DFT results

Compound; Symmetry; Method; Remark; Formation energy per atom [eV per atom]
WRuRhPt; Pmmm; PET-OMat-S (machine-learned potential); -; -0.20
Cu₂HgSiSe₃S; Cm; hybrid DFT (HSE06); -; -0.45
CaMgSi₃; Pmn2₁; TM; -; -0.09
NaSc₂BiO₆; R3; optPBE-vdW; -; -2.53
TaVIr₂O₈; Immm; DFT (r2SCAN); -; -1.91
CoPt₂Ni; P4/mmm; DFT (r2SCAN); -; -0.15
Hf₂SSeTe₂; P3m1; rVV10; -; -1.10
K₂RbYI₆; R3; WC; doubtful: it includes the strain energy of another functional's geometry; -1.84